Simulation summary

According to r²SCAN+rVV10, ThTe2 (thorium ditelluride) [Pnma, No. 62] has a magnetization M of 0.00 μ_B/atom. According to r2SCAN, ScPd [Pm-3m, No. 221] has a plasma energy ħω_p (r2SCAN) of 6.77 eV, a r2SCAN square-wire resistivity ρ (w = 8 nm, T = 300 K) of 16.5 micro-ohm cm, a resistivity due to phonon scattering at 77 K, calculated with Ziman's formula of 2.21 micro-ohm cm, a r2SCAN phonon-limited TCR at 300 K of 0.35 % per K, a Drude relaxation time at 300 K (r2SCAN) of 9.9 fs and a resistivity ratio of the least conductive to the most conductive direction at the r2SCAN level of 1.